DFT results

chromium diarsenide(100) surface (C2/m), 11.5 Å film by GGA-PBEsol (remark: doubtful) → magnetic moment 0.1 μB/atom
BaNbNiAs2 (I-4m2), neutral As vacancy, 25-atom cell, from the pure elements by MACE-MPA-0 (machine-learned potential) → formation energy 2.8 eV
Cu₇Zn (Fm3̄m) by r²SCAN+SOC → near-Fermi-level density of states (DOS, window half-width ≈ 0.4 eV) 0.278 states/eV per atom
Ti₃Co₂Cu(101̄0) surface (P3̄m1), 10.9 Å film by EAM (force field) → surface energy per unit area 1.9 J/m²